Simulation summary

| Compound | Space group | System | Method | net magnetic moment μ [Bohr magnetons per atom] | experiment |
|---|---|---|---|---|---|
| ZnPt2Fe | No. 123 | biaxial ε_∥ = +1.2%, (001) plane | BLYP | 0.87 | - |
| Bi2MnPb3O9 | No. 164 | - | HSEsol | 0.22 | - |
| Ni3Cu3Co2 | No. 6 | - | DFT (PBEsol) | 0.58 | - |
| Fe5Pt6Co | No. 65 | P = 5 GPa | DFT (PBEsol) | 1.52 | - |
| Co3PtCu4 | P2/m | -1.6% biaxial strain in the (001) plane | r2SCAN meta-GGA | 0.73 | - |
| GaFe3N | No. 63 | biaxial ε_∥ = +1.5%, (001) plane | BLYP | 1.11 | - |
| Ir2FeCr | No. 47 | (001) biaxial strain, ε_∥ = +3%, ε_⊥ = 0 | DFT-LDA | 0.50 | - |
| L11 PtCo | R-3m | - | r2SCAN meta-GGA | 1.11 | PtCo (L1_0, P4/mmm): saturation moment per atom 0.95 μB (sample only partially ordered, neutron diffraction) |
| InCoLa3S7 | No. 173 | alternating spin-up and spin-down (0001) planes | r2SCAN meta-GGA | 0.08 | - |
| LiCrS2 | C2/m | at 1.5 GPa | AM05 | 0.00 | - |
| Mn2GaLiO6 | No. 146 | ferromagnetic order | PBEsol+SOC | 0.60 | - |
| HfTa2TiO8 | P2/m | at 7.5 GPa | r2SCAN meta-GGA | 0.16 | - |
| AlCuNiCo | No. 99 | - | DFT (PBEsol) | 0.43 | - |
| Ti2FeIr2CuGa2 | P-4m2 | -1.5% biaxial strain in the (001) plane, other dimensions held | AM05 | 0.03 | - |
| Sr2ScFe3O9 | P-3m1 | - | r2SCAN meta-GGA | 0.78 | - |
| Pd6FeSb | No. 123 | biaxial ε_∥ = +3%, (001) plane | DFT (PBEsol) | 0.56 | - |
| SnCoO3 | No. 148 | - | LDA+SOC | 0.60 | - |
| Ni2SiO4 | No. 227 | P = 10 GPa | DFT (PBEsol) | 0.57 | - |
| MnBAsO | No. 26 | - | r2SCAN meta-GGA | 0.00 | - |
| ReAg3F7 | No. 8 | - | DFT (PBEsol) | 0.27 | - |
| OsTlCl6 | R-3m | - | DFT-LDA | 0.00 | - |
| CdAl2Co4Mn | No. 47 | - | DFT (PBEsol) | 0.51 | - |
| AlIn2TiO6 | No. 146 | biaxial ε_∥ = -2%, (0001) plane | r²SCAN-L | 0.09 | - |
| Mn4Fe2InGa | Pmmm | - | DFT (PBEsol) | 1.55 | - |
| Ni6Fe6CoMn3 | No. 107 | +3% strain along [001], no Poisson relaxation | r2SCAN meta-GGA | 2.11 | - |
| Fe2Y4Cd3 | No. 10 | ferromagnetic order | r2SCAN meta-GGA | 0.34 | - |
| CoLaBa2O6 | No. 225 | (001) biaxial strain, ε_∥ = +2%, ε_⊥ = 0 | r2SCAN meta-GGA | 0.20 | - |
| Gd2CoAl4Ge2 | I4/mmm | - | DFT (PBEsol) | 1.57 | - |
| MnCuO2 | No. 2 | uniaxial strain ε = -2% along [100] | DFT (PBEsol) | 0.00 | - |
| Ni6AgAu | P4/mmm | spins ferromagnetic | rVV10+SOC | 0.38 | - |
| Hg3Mn2Hf | No. 123 | - | r2SCAN meta-GGA | 0.00 | - |
| Pt2NdSi2 | No. 139 | - | DFT (PBEsol) | 0.68 | - |